{"formula": "orthorhombic Al1 Cd2 Na1 Te4", "sg": "Pmn21", "xc": "r2SCAN+rVV10", "cell volume per atom [A^3/atom]": 34.3}
{"formula": "YScTe2Se2", "sg": "P21/c", "case": "temperature: 600, bands: hse06, carriers: electrons, doping: 19", "xc": "AMSET without the carriers' screening of phonons (r2SCAN's bands fitted to HSE06's, with spin-orbit coupling)", "S (AMSET, n_e = 10¹⁹ cm⁻³, T = 600 K) [μV K⁻¹]": -412, "AMSET-calculated power factor (PF) at 600 K, maximised over electron concentration [μW/(cm K²)]": 40.2, "n-type PF_max at 600 K (AMSET, best axis) [μW/(cm K²)]": 119.5, "n-type power factor anisotropy at 600 K (AMSET, best-axis peak over worst-axis value at the same doping)": 1000, "ZT at optimal n-type doping (T = 600 K, assumed κ_L)": 1.32}
{"formula": "cubic In1 N1", "sg": "F-43m", "expt.": "In1 N1 (wurtzite, P63mc): bulk modulus = 125 GPa (X-ray diffraction)", "xc": "r2SCAN+rVV10", "bulk elastic modulus [GPa]": 143}
{"formula": "orthorhombic Ca1 O2", "sg": "Immm", "expt.": "Ca1 O2 (I4/mmm): density = 3.23 g/cm³", "xc": "DFT (r2SCAN)", "crystallographic density D_x [g cm⁻³]": 3.14, "energy above the lowest-energy combination of other phases [meV atom⁻¹]": 21, "cohesive energy (E_coh) [eV/atom]": 4.73}
{"formula": "Ac2Ti2O7", "sg": "Cmc21", "xc": "hybrid DFT (HSE06)", "calculated electronic band gap [eV]": 4.43}
{"formula": "CuAsS2", "sg": "Pnma", "xc": "DFT (r2SCAN)", "calculated electronic band gap [eV]": 0.40}
{"formula": "monoclinic Ir2 O6 Sn1 Sr1", "sg": "C2/m", "xc": "hybrid DFT (HSE06)", "calculated minimum direct band gap [eV]": 3.21, "crystallographic density D_x [g cm⁻³]": 7.80, "energy above the lowest-energy combination of other phases [meV atom⁻¹]": 52}
{"formula": "cubic Ba4 Sn19 Zn4", "sg": "I-43m", "case": "temperature: 300", "xc": "Boltzmann equation in r2SCAN", "mean fractional phonon linewidth at T = 300 K from r²SCAN Boltzmann transport calculations [%]": 1.85}
{"formula": "monoclinic Cd1 Cu2 Ga2 Hg3 Mg2 Te10", "sg": "C2", "xc": "hybrid DFT (HSE06)", "calculated electronic band gap [eV]": 1.17}
{"formula": "monoclinic Cr1 O4 V1", "sg": "C2/m", "xc": "r2SCAN+U", "net spin moment [Bohr magnetons per atom]": 0.50}
{"formula": "hexagonal ordered Na0.5Li0.5C6", "sg": "P6/mmm", "case": "spin-orbit: if heavy", "xc": "DFT (r2SCAN)", "ω_ln [meV]": 104.2, "clean-limit λ_L (r2SCAN, SOC-corrected where applicable) [nm]": 42, "r2SCAN superconducting coherence length in the clean limit, including any spin-orbit correction [nm]": 1010, "relative spread of the superconducting gap over the Fermi surface (r2SCAN, with any SOC correction) [%]": 16, "r2SCAN λ⟨ω²⟩ with spin-orbit correction where applied [meV²]": 7164}
{"formula": "(010) orthorhombic Bi1 O2 Se1 Y1 surface", "sg": "Cmcm", "xc": "DFT (r2SCAN)", "remark": "may be polar", "specific surface energy [J/m^2]": 1.84}